| Compound | System | Method | Remark | +2/+1 CTL referenced to the VBM of amorphous ZrO2 [eV] |
|---|---|---|---|---|
| an O vacancy near the interface of amorphous ZrO2 on amorphous Al2O3 | 5.4 Å into the amorphous ZrO2 from interface 1 | r2SCAN | one site in one model; a metastable level in HSE06; the glass itself may hold the carrier; a lower structure may be missing; the same calculation in HSE06 missed its lab check | 3.33 |